First-principles data

| crystal | space group | system | theory | remark | energy per atom referenced to the C222-ordered phase with 67% unlike pairs [meV/atom] |
|---|---|---|---|---|---|
| TiSi2O6 | C222, orthorhombic | C222-ordered, unlike-pair fraction 33% | HSE06 | doubtful: it includes the strain energy of another functional's geometry | 14.59 |